First-principles data

crystal  symmetry  case  method  remark  result
zinc-blende GaSb  F-43m  vacancy of Sb next to interstitial H, in its lowest form at each charge  DFT-HSE06  a charge isn't stable at this strain; not checked against measurements  transition level above the valence band top at -2% biaxial strain in the (001) plane in the most favourable orientation (+2/0) -0.073 eV
diamond (C)  -  hydrogen-sulfur pair (H<sub>i</sub>–S<sub>C</sub>), most stable geometry for each charge state  DFT-HSE06  a charge isn't stable at this strain  transition level above the valence band top at -2% biaxial strain in the (001) plane in the most favourable orientation (0/-1) 5.157 eV; transition level above the valence band top at +2% biaxial strain in the (001) plane in the most favourable orientation (0/-1) 4.841 eV